At the HSE06 level, Ni_Rh in IrRhIn2 intermetallic [P4/mmm] (1 in every 8 substituted) shows a density of states within about 0.4 eV of the Fermi level of 0.315 states/eV per atom. According to r2SCAN, Au_Ag in AgCu7 intermetallic [Cmmm] (1 in every 4 substituted) has a density of states within about 0.4 eV of the Fermi level of 0.280 states/eV per atom. According to r2SCAN, C3GeSi8 [Pmm2] has a density of states within about 0.4 eV of the Fermi level of 0.087 states/eV per atom. At the HSE06 level, Mg_Cu in T′-lanthanum copper oxide [I4/mmm] (1 in every 5 substituted) shows a density of states within about 0.4 eV of the Fermi level of 0.050 states/eV per atom. At the HISS level, Hf_Y in Y2AgNi3Ge4 (yttrium silver nickel germanide) [C222] (1 in every 6 substituted) shows a density of states within about 0.4 eV of the Fermi level of 0.282 states/eV per atom. According to mBEEF, Nb4IrPd3Si4 [Pm] has a density of states within about 0.4 eV of the Fermi level of 0.492 states/eV per atom. According to r2SCAN, a neutral Au vacancy (next to 3 Au and 11 Nb) in Nb13Au3 [Amm2] (32-atom cell) has a density of states within about 0.4 eV of the Fermi level of 0.876 states/eV per atom. According to HSE06, Pb substituting for Bi in Bi2Pd [Pa-3] (1 in 16) has a density of states within about 0.4 eV of the Fermi level of 0.397 states/eV per atom. According to optB88-vdW, WNi4 [I4/m] has a density of states within about 0.4 eV of the Fermi level of 0.997 states/eV per atom. According to rVV10, Cl_Te (site 3 of 4) in WMo2VTe8 (tungsten molybdenum vanadium telluride) [Pmm2] (1 in every 16 substituted) has a density of states within about 0.4 eV of the Fermi level of 0.367 states/eV per atom, a net spin moment of the cell of 0.000 μB and a largest spin moment on one atom of 0.000 μB. At the LDA level, a neutral Ag-on-Au antisite in Pd5Au2Ag [Pbam] (32-atom cell) shows a density of states within about 0.4 eV of the Fermi level of 1.126 states/eV per atom. At the HSE06+D3(BJ) level, TaCr2S6 (tantalum chromium sulfide) [P-31m] shows a density of states within about 0.4 eV of the Fermi level of 0.251 states/eV per atom, a spin polarisation near the Fermi level of 57.80 % and a largest spin moment on one atom of 2.955 μB. According to HSEsol, a neutral B interstitial in NbMo7 [R-3m] (32-atom cell) has a density of states within about 0.4 eV of the Fermi level of 0.434 states/eV per atom. At the LDA level, Ni_Ge (q = 0) (next to 3 Co and 7 Ni) in CoNiGe (cobalt nickel germanide) [Pmc2_1] (24 atoms per supercell) shows a density of states within about 0.4 eV of the Fermi level of 1.087 states/eV per atom. At the AM05 level, delta-Al3Ni2 [P-3m1] shows a density of states within about 0.4 eV of the Fermi level of 0.292 states/eV per atom. At the rVV10 level, Te_S (q = 0) (site 3 of 3) in Mo3ReS6Te2 [Pmm2] (24 atoms per supercell) shows a density of states within about 0.4 eV of the Fermi level of 0.261 states/eV per atom.